{"formula": "amorphous In-Ga-Zn oxide (In:Ga:Zn = 3:2:1)", "case": "Zn atom (bonded to 4 O at 1.94 to 2.24 Å), defect-free, quenched sample 4", "xc": "DFT-r2SCAN", "remark": "such values missed their lab check; a learned potential made the glass", "C_Q(⁶⁷Zn) [MHz]": 17.7, "electric field gradient asymmetry parameter": 0.50}